DFT results

| formula | case | theory | remark | result |
|---|---|---|---|---|
| β-Si3N4(0001) terminated with 6.0 NH2 and 6.0 NH groups per nm² | reaction N-SiH2(NMe2)* + NH3 → N-SiH2(NH2)* + HNMe2 (co-reactant's ligand exchange; following N-H* + SiH2(NMe2)2 → N-SiH2(NMe2)* + HNMe2; the grafted Si is bonded to one NH of the surface), 1.50 nm² surface cell | HSE06-D3(BJ)//r2SCAN+rVV10 | r2SCAN+rVV10 missed its lab check on barriers | forward barrier from the adsorbed state 1.46 eV; barrier height measured from the separated reactants 1.17 eV; E(TS) − E(adsorbed products) 1.30 eV |
| amorphous SiO2 with a surface OH density of 4.1 nm⁻² | reaction O-H* + O-Ti(C5Me5)(OMe)2* → (O)2Ti(C5Me5)(OMe)* + MeOH (later ligand exchange; following O-H* + Ti(C5Me5)(OMe)3 → O-Ti(C5Me5)(OMe)2* + MeOH; the grafted Ti is bonded to one O of the surface), 1.45 nm² surface cell | r2SCAN+rVV10 | this method missed its lab check on barriers; may be largely strain; one patch of a glass that a learned potential made | barrier height ΔE‡ 1.10 eV; E(TS) − E(adsorbed products) 0.18 eV |
| H-terminated Si(111) with one H per top-layer Si atom | etch step Cl2(g) → Cl (on a further Si) + Cl (on a further Si), with the surface's Si-Si and Si-Si parted, and Si-H formed (the first reaction of Cl2 near the Ge-Si back bond of (*Si)GeCl3), surface unit cell of 1.15 nm² | rev-vdW-DF2//r2SCAN+rVV10 | r2SCAN+rVV10 missed its lab check on barriers; another bond may react more easily | activation energy Ea, referenced to the adsorbed state 0.54 eV; ETS − E_separated reactants 0.27 eV; energy barrier for the back reaction 1.06 eV; overall barrier (largest rise from any state to a later one) 0.54 eV |
| hydroxylated wurtzite ZnO(0001), with 5.6 bridging OH per nm² | reaction O-H* + InCp → O-In* + CpH (first ligand exchange), 1.08 nm² cell | RPBE//r2SCAN+rVV10 | r2SCAN+rVV10 missed its lab check on barriers; the polar slab has an unscreened field | Ea (relative to the adsorbed state) 1.13 eV; ETS − E(separated reactants) 0.59 eV; reverse activation barrier measured from the adsorbed final state 0.19 eV; energetic span δE, max(Ej − Ei) with state j after state i, desorption included 1.13 eV |
| Ge(110) surface with each topmost Ge atom bonded to one H atom | etch step (*Ge)(*GeH)2GeBr + HF(g) → (*Ge)(*GeH)GeBrF + *GeH2 (HF breaking the Ge-Ge chain bond), 1.36 nm² supercell | r2SCAN+rVV10 | this method missed its lab check on barriers | forward barrier from the adsorbed state 2.43 eV; energy of the transition state with respect to the infinitely separated reactants 2.14 eV; energy barrier for the reverse reaction 1.14 eV |
| clean GaAs(110) surface under −3.0% in-plane strain | reaction PH3(g) → PH2* + H* (dissociative adsorption; PH2 goes to the Ga atom and H to the As atom) at two bonded surface atoms (bare Ga and bare As), surface cell area 1.27 nm² | RPBE//r2SCAN+rVV10 | r2SCAN+rVV10 missed its lab check on barriers | Ea (relative to the adsorbed state) 1.43 eV; ETS − E(separated reactants) 1.28 eV; activation energy for the back reaction 1.13 eV |
| otherwise H-covered Si(110) | reaction C2H4(g) → C2H4* (addition to dangling bonds; one C atom bonds to each site) at two top atoms that face each other across a trough (bare Ge and bare Ge), 1.25 nm² cell | rev-vdW-DF2//r2SCAN+rVV10 | r2SCAN+rVV10 missed its lab check on barriers | Ea (relative to the adsorbed state) 0.14 eV; ETS − E(separated reactants) -0.37 eV; activation energy for the back reaction 1.75 eV; overall energy barrier (largest rise from any state to a later one) 0.14 eV |
| bare rutile-phase TiO2(110) slab | ligand transfer O* + COCl2 → O-COCl* + Cl*, which hands Cl to a top Ti atom (originally bonded to 5 O), surface unit cell of 1.15 nm² | rev-vdW-DF2//r2SCAN+rVV10 | not checked against measurements; sensitive to the slab's thickness | activation energy Ea, referenced to the adsorbed state 0.60 eV; ETS − E_separated reactants -0.12 eV; energy barrier for the back reaction 1.90 eV; overall barrier (largest rise from any state to a later one) 0.60 eV |
| (-111) crystal plane of beta-phase ZrF4, as a surface | ligand transfer F* + SOCl2 → Cl* + SOFCl, which hands Cl to a top Zr atom (originally bonded to 6 F), surface unit cell of 1.80 nm² | ωB97M-V//r2SCAN+rVV10 | r2SCAN+rVV10 missed its lab check on barriers; the barrier may be largely the molecule's release from another site | activation energy Ea, referenced to the adsorbed state 1.55 eV; ETS − E_separated reactants 0.73 eV; reverse reaction barrier with the products still adsorbed 0.04 eV |
| AlN(0001)-(2×2)-Al_ad, clean surface | reaction N2H4(g) → NH2* + NH2* (dissociative adsorption; NH2 goes to the Al adatom and NH2 to the Al rest atom) at an adatom and the nearest rest atom (bare Al and bare Al), surface cell area 1.00 nm² | HSE06-D3(BJ)//r2SCAN+rVV10 | r2SCAN+rVV10 missed its lab check on barriers; an electron probably moves on adsorption; the surface has already gained unpaired spins | Ea (relative to the adsorbed state) 0.88 eV |
| hydroxylated monoclinic HfO2(-111), with 2.3 terminal OH and 2.3 bridging OH per nm² | reaction O-GaEt2* + H2O → O-GaEt(OH)* + C2H6 (co-reactant's ligand exchange; following O-H* + GaEt3 → O-GaEt2* + C2H6; the grafted Ga is bonded to one O and one OH of the surface), 1.31 nm² cell | ωB97M-V//r2SCAN+rVV10 | r2SCAN+rVV10 missed its lab check on barriers; a higher saddle may lie on the way; the barrier may be largely the molecule's release from another site; the saddle covers only a later part of the step | Ea (relative to the adsorbed state) 1.55 eV; ETS − E(separated reactants) 0.14 eV |